According to DFT-PBEsol, tetragonal Co5Ge2Si3 (space group No. 123) ((001) plane strained biaxially by +2.25%, remaining dimensions unchanged) has a density of states within about 0.2 eV of the Fermi level of 0.687 states/eV per atom, a spin polarisation near the Fermi level of -29.40 %, a largest spin moment on one atom of 0.599 μB, an energy relative to the unstrained cell of 14.54 meV/atom and a mean in-plane stress, positive in tension of 8.635 GPa.